DFT results

1. the gas-phase reaction Al(CH3CH(CH3)O)(CH3)2 + HOSiH2OSiH2OH → Al(OSiH2OSiH2OH)(CH3CH(CH3)O)(CH3) + CH4, second reactant: a molecular model of a pair of neighbouring silanols; surface modeled: silica: transition-state theory with Eckart tunneling on ωB97M-V//ωB97X-D3(BJ) (remark: not checked against measurements; a proton relay through the neighboring OH wasn't searched, and can be far lower; overstated, as the saddle lies below the reactants) log10 of the high-pressure-limit rate constant (cm³ molecule⁻¹ s⁻¹) at 100 °C -10.7, log10 of the high-pressure-limit rate constant (cm³ molecule⁻¹ s⁻¹) at 200 °C -12.2, log10 of the high-pressure-limit rate constant (cm³ molecule⁻¹ s⁻¹) at 300 °C -13.2, log10 of the high-pressure-limit rate constant (cm³ molecule⁻¹ s⁻¹) at 400 °C -13.8
2. an O vacancy in amorphous Ga-Zn oxide (Ga:Zn = 2:1), 168-atom sample no. 1: HISS (remark: a learned potential made the glass; not checked against measurements) migration energy for long-range transport measured from the global-minimum site, charge state +2 2.35 eV
3. a-InGaZnO4 with OH coverage of 6.9 nm⁻², C atom (in C5HF6O2; bonded to 3 F and C; one of 2 alike) of reacted hexafluoroacetylacetone (enol) (split into C5HF6O2 (on Ga) and H (on O)), coverage 0.86 per nm²: r2SCAN on r2SCAN+rVV10 geometries (remark: one small patch, and a learned potential made the glass; the surface is metastable, as it has a lower form; other products may be lower; less sure, as electrons probably drifted into a level that the hole pulls down) final-state Bader charge of C, including the core-hole charge 0.89 e, change in adsorbate Bader electron population from the ground state to the core-hole state (overestimates electron transfer) 0.13
4. bare Mo(110) slab, trimethylindium adsorbed on a full inhibitor layer of butanethiol (bound by BuSH → C4H9S* + ½ H2; 5.9 per nm²), 1.54 nm² cell: transition-state theory on r2SCAN+rVV10 (remark: not checked against measurements; with estimated vibrations) Arrhenius activation energy of molecular desorption at 250 °C 0.35 eV, log10 of the desorption prefactor of the molecularly adsorbed species in s⁻¹ at 250 °C 16.3, common logarithm of k_des in s⁻¹ for the molecularly adsorbed species leaving intact at 150 °C 12.2, common logarithm of k_des in s⁻¹ for the molecularly adsorbed species leaving intact at 250 °C 13.0
5. bond cleavage in MoOBr4* yielding MoOBr3* and Br* on the Mo/N-terminated (001) facet of β-phase Mo2N: optB88-vdW//rev-vdW-DF2 (remark: this method puts whole depositions too far uphill) reaction energy with each species adsorbed separately -1.12 eV
6. an O vacancy with added H near the interface of amorphous HfO2 on amorphous InGaZnO4, 2.4 Å into the amorphous InGaZnO4 from interface 1: r2SCAN (remark: one site in one model; one charge is only metastable; the glass itself may hold the carrier; the passivant doesn't stay bonded at the defect; includes a wider rearrangement of the stack; its depth differs with its charge; the same calculation in HSE06 missed its lab check) thermodynamic charge-state transition energy (+3/+1) measured from the valence band top of amorphous InGaZnO4 2.36 eV
7. gas-phase reaction HfI4 + cyclo[OSiH2OSiH2] → Hf(OSiH2OSiH2I)I3, second reactant: a molecular model of a siloxane ring of two Si; surface modeled: silica: ωB97M-V//ωB97X-D3(BJ) (remark: not checked against measurements) enthalpy barrier at 298 K with respect to the free reactants on the singlet potential energy surface -44.4 kJ mol⁻¹
8. Mn at the coincidence interface of Rh(111) with O-terminated α-quartz SiO2(0001), substituting on the most compressed Rh site, one solute atom per 0.81 nm², matched at 13:4 surface cells, rotated by 13.9°, SiO2 strained by -1.5% and -1.5%: r2SCAN (remark: not checked against measurements; an idealized interface, with no sites tried inside the SiO2) dopant or impurity segregation energy, bulk Rh substitutional site as zero (negative if trapped) -1.06 eV
9. the gas-phase dissociation BH(NMe2)2 → B(NMe2)2 + H: CCSD(T)//ωB97X-D3(BJ) (remark: not checked against measurements) bond dissociation energy at 0 K 4.51 eV
10. amorphous In-Zn oxide (In:Zn = 1:2), O atom (bonded to 1 In and 3 Zn; 2.84 Å from the defect) at an O vacancy (charge 0; the missing O was bonded to 1 In and 3 Zn; nearest metals In at 1.9 Å, Zn at 2.0 Å, Zn at 2.5 Å, Zn at 2.6 Å and Zn at 3.3 Å): HSE06 on r2SCAN geometries (remark: such values missed their lab check; a learned potential made the glass; the structure isn't a minimum in HSE06; includes a lasting rearrangement of the glass) ¹⁷O C_Q 1.36 MHz
11. V3CP (space group Cmcm), r2SCAN structure, axes a < c < b: LAK + Boltzmann transport with a constant mean free path (remark: not checked against measurements) orbital contribution to the transverse MR ratio (3-axis avg., B·λ = 100 T·nm) 1.8 %, orbital contribution to the transverse MR ratio (3-axis avg., B·λ = 1000 T·nm) 43 %, longitudinal orbital magnetoresistance Δρ/ρ at Bℓ = 100 T nm, averaged over three axes 0.83 %, longitudinal orbital magnetoresistance Δρ/ρ at Bℓ = 1000 T nm, averaged over three axes 17 %
12. substitutional Ru on one Al site 2.8 Å below the Al-terminated RuAl(100) surface: RPBE on rescaled rev-vdW-DF2 geometries (remark: the same calculation in rev-vdW-DF2 missed its lab check on pure metals; magnetic, but relaxed without spin) substitutional formation energy E_form (Ru supplied by solid ruthenium, Al removed to solid aluminum) 2.24 eV
13. polar orthorhombic (Pca21) ZrO2 with Gd on 18.8% of the cation sites and compensating vacancies on 4.69% of the O sites, stress-free, one quasi-random Zr26Gd6O61 cell: r2SCAN+rVV10 (remark: the polar phase is strongly distorted; a more distorted form of the stress-free polar phase is lower) mean Born dynamical charge of Gd 4.00 e, mean Born dynamical charge of Zr 5.30 e, mean Born dynamical charge of O -2.65 e
14. a parallel bilayer of ZrS2 on H-MoTe2 in AbA BcA stacking, sites lettered from the bottom, anions in capitals, strained to a common lattice: rev-vdW-DF2 (remark: not checked against measurements; rough, as the gap is nearly or fully closed) potential step (top vacuum minus bottom vacuum) -439.6 mV, in-plane rigid-layer mode frequency 19.5 cm⁻¹, interlayer breathing frequency ω_LB in the rigid-layer model 36.0 cm⁻¹
15. free pair of neutral helium and cadmium atoms, lowest electronic state found, classical scattering by the repulsive part of the potential, by centre-of-mass energy: scalar-relativistic LDA (remark: not checked against measurements) momentum-transport cross section for collisions at 100 eV 1.66 Å², momentum-transport cross section for collisions at 300 eV 0.828 Å², momentum-transport cross section for collisions at 1000 eV 0.346 Å², momentum-transport cross section for collisions at 3000 eV 0.127 Å²
16. WF6 adsorbed on fluorinated monoclinic HfO2(-111), with 18.3 F per nm², coverage 0.76 per nm², intact: RPBE-D3//r2SCAN+rVV10 (remark: not checked against measurements; the surface is metastable, as it has a lower form; a bond of the surface opens) adsorption energy (negative if bound) -0.19 eV
17. MnCp2 adsorbed on bare Cu(111), coverage 1.14 per nm², intact: vdW-DF2 (remark: the same calculation in r2SCAN+rVV10 missed its lab check) adsorption energy (negative if bound) -0.51 eV
18. gaseous CF2: PBE0-D3(BJ) d(C-F), centre to ligand 1.296 Å, partial charge on the central C from IAO population analysis 0.42 e, Bader charge of the central C atom 1.36 e
19. alpha-Al2O3, aluminum-site gallium (GaAl), charge +1, spin 1/2, about C1 symmetry: HSE06 combined contribution of all aluminum atoms to the net spin magnetisation -0.02 electrons, combined contribution of all gallium atoms to the net spin magnetisation 0.00 electrons, combined contribution of all oxygen atoms to the net spin magnetisation 1.02 electrons
20. amorphous Al2O3 layer contacted on both sides by Pt(111), Pt atom (bonded to 1 O at 2.08 Å and 9 Pt at 2.72 to 2.98 Å; in the electrode's outer plane) in a stack: r2SCAN ΔSCF (remark: atoms' shifts narrowly missed their lab check; one small model of the interface) Pt 4f binding energy shift relative to the average peak position in the electrode interior 0.15 eV
21. B2 NiAl (space group Pm-3m), Y on Ni's site: PBEsol (remark: not checked against measurements) triply degenerate eigenvalue of the elastic dipole tensor (> 0 for dilatation of the crystal) 22.3 eV
22. α-cristobalite SiO2(101) with 4.9 single silanols per nm², N atom (in C12H30HfN3; bonded to 2 C and Hf; one of 3 alike) of the adsorbed product of the step O-H* + Hf(NEt2)4 → O-Hf(NEt2)3* + HNEt2, coverage 0.61 per nm²: r2SCAN on r2SCAN+rVV10 geometries (remark: the product may have lower forms) net Bader charge of the nitrogen atom in the ground state -1.29 e, final-state Bader charge of N, including the core-hole charge -1.20 e, change in adsorbate Bader electron population from the ground state to the core-hole state (overestimates electron transfer) 0.12, spread of the N 1s initial-state shifts across like atoms (highest minus lowest) 0.31 eV
23. oxygen interstitial (O_i) in a-In-Ga-Zn-O with In:Ga:Zn = 4:2:3, charge -1, with O bonded to Zn at 2.00 Å, Zn at 2.01 Å, In at 2.12 Å: r2SCAN (remark: a learned potential made the glass) net charge on that O (Bader partitioning) -1.11 e
24. rutile cell of 8 TiO2 formula units in which 2 In and 2 Ta occupy Ti sites, lowest arrangement found, stress-free, space group Ima2: DD-PBE0 on r2SCAN+rVV10 geometries (remark: not checked against measurements) computed energy gap 3.74 eV
25. supported Cu_5 cluster on a single layer of MoTe2, unreacted with the surface: r2SCAN+rVV10 (remark: this method missed its lab check; the program warned about an electronic state) energy of the heaped or upright form less the flat-lying form 0.11 eV
26. amorphous TiO2 with 4.1 OH per nm², reaction O-H* + HfCp2Cl2 → O-Hf(C5H5)Cl2* + CpH (with further changes of bonds; HfCp2Cl2 = dichlorobis(cyclopentadienyl)hafnium), 1.46 nm² cell: r2SCAN+rVV10 (remark: not checked against measurements; one patch of a glass that a learned potential made; other bonds change too) energy of the separated products relative to the separated reactants -0.97 eV, desorption energy E_des of the gas-phase product 0.05 eV
27. gaseous Sn(allyl)2: ωB97M-V//PBE0-D3(BJ) spin multiplicity of the lowest-energy spin state 1
28. amorphous In-Zn oxide (In:Zn = 1:3), O atom (bonded to 1 In and 3 Zn; 3.05 Å from the defect) (the higher in coupling of 2 such) at an O vacancy (charge 0; the missing O was bonded to 1 In and 3 Zn; nearest metals Zn at 1.4 Å, Zn at 1.8 Å, In at 2.0 Å, Zn at 2.5 Å and Zn at 3.1 Å): r2SCAN (remark: such values missed their lab check; a learned potential made the glass; the structure isn't a minimum in HSE06) ¹⁷O C_Q 2.07 MHz, asymmetry η_Q of the quadrupole coupling tensor 0.54
29. Si(100)-2×1 surface saturated with H–Si–Si–OH dimers, all oriented the same way within a row, Cl atom (in Cl2MoO2; bonded to Mo; accepting an H bond from O; one of 2 alike) of reacted MoO2Cl2 (inserted into a surface Si-Si bond), coverage 0.85 per nm²: r2SCAN ΔSCF on r2SCAN+rVV10 geometries (remark: not checked against measurements; other products may be lower) ΔBE_initial(Cl 2p3/2) vs. Cl bonded to Mo in MoO2Cl2(g) -1.33 eV
30. lanthanum replacing hafnium paired with a vacancy of oxygen at the 180-degree domain wall on (110) in polar orthorhombic (Pca21) HfO2, with the tetragonal pattern reversed and the polar layers in register, charge +1, defect at (0, 0, 0) and (0.25, -0.25, 0.25) of the non-polar parent's cell, 3-fold O site, one defect per 73 Å² of wall, wall moving with oxygen crossing the cation plane: r2SCAN on r2SCAN+rVV10 geometries (remark: not checked against measurements; the wall slides freely from some places; depends on the cell's width; uncorrected for its images' field, which can attract the wall) overall migration barrier of the domain wall past the defect in the easier direction 1.436 eV, E_a for domain-wall motion past the defect (overall, hard direction) 1.437 eV
31. NH2/β-Ga2O3(010) (clean surface), coverage 0.73 per nm², intact: rev-vdW-DF2//r2SCAN+rVV10 (remark: not checked against measurements; the gap nearly closes, so it's sensitive to the cell and method; the surface is metastable, as it has a lower form) adsorption energy (negative if bound) -3.15 eV
32. F_O in amorphous In-Ga-Zn-O (In:Ga:Zn = 1:2:1), at an O site originally bonded to Ga at 1.95 Å, Ga at 1.98 Å, Zn at 2.03 Å, In at 2.16 Å: HSE06 (remark: a learned potential made the glass; not checked against measurements; one site in one model; the ion has left its site, so it's more like an interstitial near a neutral vacancy; includes a lasting rearrangement of the glass) (+/-) thermodynamic transition level below the conduction band edge -0.74 eV